First-principles data

| compound | space group | method | ⟨d⟩ from the Te site to its 4 NNs [Å] |
|---|---|---|---|
| Mg3Cd4HgTe8 | Pm | LDA | 2.777 |
| monoclinic ordered Mg0.25Hg0.75Te | Pm | r2SCAN | 2.836 |
| monoclinic TeCrO6 | Pm | PBE+D3(BJ) | 1.903 |
| MgCdZn2Te4 | Pm | PBE | 2.756 |